Formula & Symmetry & Case & Method & Remark & Result \\
\hline
PdCo$_3$ & P4/mmm & - & PBEsol & - & density of states within about 0.2 eV of the Fermi level 1.140 states/eV per atom; mean Fermi velocity 3.101 10⁵ m/s; spin polarisation near the Fermi level -71.83 %; largest spin moment on one atom 1.728 μB; Drude plasma energy (mean over directions) 6.560 eV; Drude plasma energy (in the basal plane) 6.835 eV \\
Ta$_2$CaSrO$_6$ & P4/mmm & - & PBE & - & density of states within about 0.2 eV of the Fermi level 0.246 states/eV per atom; shear modulus (Hill average) 67.70 GPa; Young's modulus (Hill average) 181.0 GPa; elastic constant C11 385.1 GPa; elastic constant C12 83.52 GPa; elastic constant C13 87.22 GPa \\
MoSi & Cmmm & - & revPBE & - & density of states within about 0.2 eV of the Fermi level 0.759 states/eV per atom \\
GaAgSSe & P3m1 & lattice fixed to that of InGaSSe & PBE+D3(BJ) & - & density of states within about 0.2 eV of the Fermi level 0.392 states/eV per atom \\
SnAgAu$_2$ & P-6m2 & - & r2SCAN & - & density of states within about 0.2 eV of the Fermi level 0.295 states/eV per atom; mean Fermi velocity 11.82 10⁵ m/s \\
monoclinic ordered PtS$_{0.5}$Se$_{0.5}$Te & Pm, monoclinic & - & LDA (VWN) & - & density of states within about 0.2 eV of the Fermi level 0.329 states/eV per atom \\
WNbS$_4$ & P-6m2 & (0001) plane strained biaxially by +1.5% & GFN1-xTB (tight binding) & - & density of states within about 0.2 eV of the Fermi level 0.772 states/eV per atom; energy relative to the unstrained cell 4.635 meV/atom; mean in-plane stress, positive in tension 2.693 GPa \\
Ni3Sn-type Al$_3$La & P6$_3$/mmc & - & r2SCAN & - & density of states within about 0.2 eV of the Fermi level 0.289 states/eV per atom \\
K2NiF4-type RuSr$_2$O$_4$ & - & - & vdW-DF-cx & - & density of states within about 0.2 eV of the Fermi level 0.485 states/eV per atom \\
AuCd-type IrMo & - & uniaxial strain ∥ [010]: -2% & PBEsol & - & density of states within about 0.2 eV of the Fermi level 0.681 states/eV per atom; mean Fermi velocity 5.732 10⁵ m/s; energy relative to the unstrained cell 11.60 meV/atom; uniaxial stress, positive in tension -13.22 GPa \\
Pt$_2$Ni$_2$Mo$_3$W & Pmm2 & - & PBEsol & - & density of states within about 0.2 eV of the Fermi level 0.803 states/eV per atom \\
ZnB4Sn & Pmmm & - & optB88-vdW & - & density of states within about 0.2 eV of the Fermi level 0.253 states/eV per atom \\
RhMn$_3$N & Pm-3m & (001) plane strained biaxially by +3.6% & PBEsol & doubtful & density of states within about 0.2 eV of the Fermi level 1.428 states/eV per atom; energy relative to the unstrained cell 51.20 meV/atom; mean in-plane stress, positive in tension 20.98 GPa \\
PtMo & P-6m2 & -3% biaxial (0001) strain at constant perpendicular cell length & r2SCAN & - & density of states within about 0.2 eV of the Fermi level 0.677 states/eV per atom; mean Fermi velocity 6.338 10⁵ m/s \\
Bi$_3$AlSc$_2$ & P-6m2 & - & revPBE & - & density of states within about 0.2 eV of the Fermi level 0.383 states/eV per atom \\
Ga$_3$In$_2$PSb$_4$ & R3m & (10-10) plane strained biaxially by -3% & r2SCAN & doubtful: the k-mesh, or the interpolation on it, may be too coarse & density of states within about 0.2 eV of the Fermi level 0.060 states/eV per atom \\
ordered Ta$_{0.5}$Nb$_{0.5}$C & Pmm2 & - & SCAN & - & density of states within about 0.2 eV of the Fermi level 0.764 states/eV per atom; mean Fermi velocity 3.729 10⁵ m/s \\
ordered Ta$_{0.5}$Nb$_{0.5}$P & P-6m2 & - & PBE+rVV10L & - & density of states within about 0.2 eV of the Fermi level 0.172 states/eV per atom; mean Fermi velocity 3.696 10⁵ m/s \\
Ti$_3$ZrSi$_2$Ge$_2$ & Pm & (010) plane strained biaxially by +1.6% & LDA & - & density of states within about 0.2 eV of the Fermi level 0.441 states/eV per atom \\
Ru$_3$NbAl$_2$ & P4/mmm & - & BLYP & - & density of states within about 0.2 eV of the Fermi level 0.391 states/eV per atom \\
full-Heusler AlCo$_2$Cr & - & +2.4% biaxial (001) strain at constant perpendicular cell length & PBEsol & - & density of states within about 0.2 eV of the Fermi level 1.005 states/eV per atom; mean Fermi velocity 1.218 10⁵ m/s; spin polarisation near the Fermi level 98.69 %; largest spin moment on one atom 1.539 μB; mean in-plane stress, positive in tension 10.16 GPa \\
SnWS$_2$Se$_2$ & P3m1 & - & rev-vdW-DF2 & - & density of states within about 0.2 eV of the Fermi level 0.244 states/eV per atom \\
Sb$_2$InP$_3$ & P-6m2 & - & WC & - & density of states within about 0.2 eV of the Fermi level 0.341 states/eV per atom \\
AlIn3Sb2Bi2 & Fmm2 & +1% uniaxial strain along [010] & PBE & - & density of states within about 0.2 eV of the Fermi level 0.307 states/eV per atom; energy relative to the unstrained cell 0.247 meV/atom; uniaxial stress, positive in tension 0.265 GPa \\